Calculations on B on Si's site with added H near the interface of HfO2 on Si(001) (0.0 Å into the amorphous HfO2 from interface 1, the upper (001) face of Si against HfO2) with DFT (r2SCAN) (remark: one site in one model; shallow levels aren't counted; the passivant doesn't stay bonded at the defect; includes a wider rearrangement of the stack) yield a stable charge with the Fermi level at the VBM of Si of 2 e and a stable charge with the Fermi level at the CBM of Si of 0.00 e.

Calculations on the reaction P-O + HCl → P-Cl + H-O of one molecule with one P-O bond in Si28B6P4O75 model of BPSG with three B and two P for every 14 Si (one representative bond, r = 1.56 Å, attacked atom P (neighbors O ×4), leaving atom O (neighbors P ×1, Si ×1, bond angle 138°)) with r2SCAN+rVV10 (remark: this method missed its lab check on reaction energies; the glass is a bond-switching model) yield a reaction energy (from the free gas and the empty glass, negative if favourable) of 0.55 eV.

Calculations on an ordered monolayer of the phosphonic acid C11H26NO3P (R-PO(OH)2 → RPO3H* + H*, R = 11-aminoundecyl, H* on a surface anion) on bare SnO2(110) in the rutile structure (3.11 × 10¹⁴ molecules/cm², 2 per cell) with optB88-vdW on rev-vdW-DF2 geometries (remark: not checked against measurements; sensitive to the slab's thickness; a proton has passed between the heads, so the equation gives their average form) yield a reaction energy per molecule (from the uncoated surface and the gas, negative if favourable) of -4.72 eV.

Calculations on randomly placed Br atoms on W sites in W (Im-3m) (3.0 per 100 lattice sites) with DFT-PBEsol yield a density of 19.3 g/cm³ and a volume change from the perfect crystal with as many sites (uncertain by 0.5 points or more) of 0.3 %.

Calculations on the Sb(Si)–As(Si) center in Si (total spin moment of 1 μB in the +1 charge state and 0 μB in the 0 charge state) with HISS (remark: it has rearranged away from the named sites; the pair isn't bound at some charges; one vibration describes it poorly; from an extrapolated curve; such barriers missed their lab check, and real ones can be far lower) yield a classical capture barrier from the configuration-coordinate curves (electron capture at charge +1) of 0.01 eV and a classical capture barrier from the configuration-coordinate curves (hole capture at charge 0) of 0.10 eV.

With r2SCAN on r2SCAN+rVV10 geometries, we obtain for a free-standing (-111) slab of monoclinic (P21/c) HfO2 with 6 cation layers (adsorbate 2 H2O on each face, 2 Al on Hf site(s) and 1 O vacancy per 44 Å² surface cell, dopants in the outermost cation layer) (remark: not checked against measurements; includes a lasting rearrangement of the host; sensitive to the arrangement of H) a change on doping in the vacuum-level step (face near the dopants minus far face) of -0.82 eV.

Calculations on a Zn atom (bonded to 3 O at 1.83 to 1.90 Å) in amorphous Ga-Zn oxide (Ga:Zn = 2:1) (defect-free, quenched sample 6) with r2SCAN with semicore states (remark: such values missed their lab check; a learned potential made the glass) yield a quadrupole coupling C_Q of ⁶⁷Zn of 61.8 MHz.

With LAK ΔSCF on r2SCAN geometries, we obtain for an In atom (with a share of the trapped electrons; neighbours O at 2.04, 2.19 and 2.51 Å; nearest metal In at 2.88 Å; 2.97 Å from the defect) at an O vacancy holding one H (charge -1; as H on metal; the missing O was bonded to 3 In; nearest metals In at 1.8 Å, In at 2.0 Å, In at 3.0 Å, In at 3.5 Å and Zn at 3.5 Å) in a-InZnO (In:Zn = 2:1) (remark: not checked against measurements; a learned potential made the glass; it may ionize in a larger cell; metals trap two of the electrons, and in HSE06 such forms are almost never as stable as charge +1; includes a lasting rearrangement of the glass; without the cell's charged background, about 0.2 eV higher per unit of positive charge) a core-level In 3d binding-energy shift (relative to its element's mean in the defect-free film) of -0.51 eV.

With hybrid DFT (HSE06), we obtain for the La(Hf)–Al(Hf) center in m-HfO2 (charge -1, spin 1/2, about C1 symmetry, nucleus: Hf with 7 O at 2.02 to 2.30 Å, 3.59 Å from the atom with the most spin) (remark: this charge is never the stable one; the isotropic part lacks core polarization) an isotropic ¹⁷⁷Hf hyperfine coupling a of -8.01 MHz and an axial ¹⁷⁷Hf hyperfine coupling b (A∥ = a + 2b) of 0.70 MHz.

With transition-state theory on r2SCAN+rVV10, we obtain for the reaction In-O + NH3 → In-NH2 + H-O of one molecule with one In-O bond in non-crystalline InGaZnO4 (indium–oxygen bond of 2.13 Å taken as representative, attacked indium with 5 O neighbours, leaving oxygen bonded to 1 Ga, 2 Zn and 1 In at 110°, 114° and 116° to the bond) (remark: not checked against measurements; a learned potential made the glass; other bonds change too; the search is unsure in glasses with a metal; rough, as the saddle's unstable mode wasn't resolved; no tunnelling or back reaction) a log10 of the rate per bond in s⁻¹ (in equilibrium with the gas at 1 bar, 400 °C) of -10.5 and a log10 of the rate per bond in s⁻¹ (in equilibrium with the gas at 1 bar, 900 °C) of -4.1.

With DFT (r2SCAN), we obtain for a Ga atom (neighbours O at 1.89, 1.90, 1.96 and 2.02 Å; H at 1.69 Å; nearest metal In at 3.09 Å; 1.69 Å from the defect) at interstitial H (charge -1; as H on metal; nearest metals Ga at 1.7 Å, In at 1.9 Å, Ga at 3.1 Å, Ga at 3.2 Å and In at 3.2 Å) in a-InGaO (In:Ga = 1:2) (remark: such values missed their lab check; a learned potential made the glass; usually not the lowest form at this charge; includes a lasting rearrangement of the glass) a quadrupole coupling C_Q of ⁷¹Ga of 10.2 MHz and a field-gradient asymmetry η of 0.62.

With DD-PBE0 on HSE06 geometries, we obtain for the point defect Ti(Y) in cubic Y2O3 (Ia-3) (S = 1/2 center of charge 0 and roughly S6 symmetry, on the Y site coordinated by 6 O at 2.28 Å on average) a net spin on all the O atoms of 0.07 electrons, a net spin on all the Ti atoms of 0.92 electrons and a net spin on all the Y atoms of 0.01 electrons.